Calculated properties

Crystal & Space group & System & Theory & Lowest ω$_{opt}$(Γ) (< 0 if imaginary) [cm⁻¹] \\
\hline
Cd$_2$Pb$_2$BiAs$_3$ (cadmium lead bismuth arsenide) & #5 & in the unit cell of Cd$_2$Sn$_2$BiAs$_3$ & PET-MAD-S 1.6 (machine-learned potential) & 22.55 \\
FeGe$_2$ (iron germanide) & #140 & (110) biaxial strain, ε = +0.8% & PBEsol & 137.5 \\
Al4N3P & Pm & - & HISS & 175.9 \\
SrCu2O3 & Pmmn & - & r²SCAN & 33.83 \\
intermetallic CaAuAg & #74 & - & MACE-MPA-0 (machine-learned potential) & 34.01 \\
ordered ZnTe$_{0.25}$S$_{0.75}$ & #6 & - & r2SCAN+rVV10 & 36.23 \\
CsNaHgSe$_2$ (cesium sodium mercury selenide) & #119 & - & HSE06 & 36.56 \\
EuGe2-type BaSi$_2$ & - & [0001] axis strained uniaxially by +2.4% & HSE06 & 132.5 \\